Simulation summary

Au substituting for Ag (next to 10 Ag and 2 Pd) in Pd2Ag7 (P-31m) (1 in 21) was studied in AM05 (remark: doubtful: it includes the strain energy of another functional's geometry), where its energy of substitution equals -0.1 eV.
Within r2SCAN, NbRuC (P4/nmm) is found to have a B0 of 288 GPa.
The (10-10) surface of TaMoAs2 (P-3m1) (5.7 Å film) was studied in r2SCAN, where its work function φ equals 4.7 eV.
S_Cl (2-fold site) in K2PuCl6 (C2/m) (1/24 substitution) was studied in HSE06 (remark: doubtful), where its theoretical widest gap in the density of states around EF equals 2.219 eV.